Computed values

V6WGe (Pm-3), neutral Ge vacancy, 32-atom cell, from the pure elements by HSE06 (remark: doubtful: it includes the strain energy of another functional's geometry) -> ΔE_f 5.50 eV
AlB₂P₃ (P3m1), neutral vacancy on the aluminum sublattice (VAl) (site 2 of 2), 36-atom host supercell, chemical potentials taken from the elemental phases by PBEsol -> ΔE_f 0.76 eV
Zn4SSe2Te (Amm2), neutral Zn vacancy (next to 2 Se and 2 Te), 32-atom cell, from the pure elements by PET-OMAD-S+D3(BJ) (machine-learned potential) -> ΔE_f 1.88 eV
Au₄Cu₃ (I4/mmm), neutral antisite gold on the copper sublattice (AuCu) (13-fold site), 35-site supercell, μ_Cu at the Cu-rich limit by GAM (remark: doubtful: it includes the strain energy of another functional's geometry) -> ΔE_f 0.52 eV
KTO (KTaO₃) (Cmmm), neutral hydrogen at an interstitial site (Hᵢ), 30-atom host supercell, chemical potentials taken from the elemental phases by r²SCAN -> ΔE_f 1.28 eV
Nb2CrMn (P4/mmm), neutral Nb vacancy, 32-atom cell, from the pure elements by HSE06 (remark: doubtful: it includes the strain energy of another functional's geometry) -> ΔE_f 6.08 eV
WMo₃Se₅Te₃ (Pm), neutral antisite selenium on the tellurium sublattice (SeTe) (site 3 of 3), 24-atom host supercell, chemical potentials taken from the elemental phases by PBEsol (remark: doubtful: it includes the strain energy of another functional's geometry) -> ΔE_f -0.59 eV
RuAgBi₂O₆ (R3), neutral copper at an interstitial site (Cuᵢ), 30-atom host supercell, chemical potentials taken from the elemental phases by HSE06 (remark: doubtful: it includes the strain energy of another functional's geometry) -> ΔE_f 0.71 eV
Ti₁₀CuSb₅ (C2), neutral hydrogen at an interstitial site (Hᵢ), 32-atom host supercell, chemical potentials taken from the elemental phases by PBEsol -> ΔE_f -0.48 eV
ZnVAlO₄ (Imma), neutral antisite aluminum on the zinc sublattice (Al_{Zn}), 28-atom host supercell, chemical potentials taken from the elemental phases by HSE06 (remark: doubtful: it includes the strain energy of another functional's geometry) -> ΔE_f -2.11 eV
MgLaZn₂In (I4̄m2), neutral antisite lanthanum on the indium sublattice (LaIn), 25-atom host supercell, chemical potentials taken from the elemental phases by PBEsol -> ΔE_f 1.76 eV
MgLa₃Al₂ (P3̄m1), neutral vacancy on the lanthanum sublattice (VLa) (next to 4 Al and 4 Mg), 48-atom host supercell, chemical potentials taken from the elemental phases by r2SCAN+D3(BJ) -> ΔE_f 1.37 eV